Calculated properties

Compound; System; Functional; Shortest bond from adsorbate C to surface Ir [Å]; Longest C-C bond length within the adsorbate [Å]; C-H bond length within the adsorbate [Å]
CCHCHC* on O-precovered Ir(211), 5.5 O nm⁻²; 1.09 nm² of surface per periodic cell; rev-vdW-DF2; 1.92; 1.44; 1.09